crystal & case & functional & remark & shortest cross-vacancy Al-Al distance [angstrom] \\
\hline
V_O in the a-Al$_{2}$O$_{3}$/W(110) stack (two W(110) electrodes, O excess of 6.2 nm⁻²) & amorphous Al$_{2}$O$_{3}$ region, 3.8 Å away from the last atomic plane of the electrode at interface 1, bonded to 3×Al, 8.8×10¹³ cm⁻² & hybrid DFT (HSE06) & one site in one model; only metastable here & 3.12 \\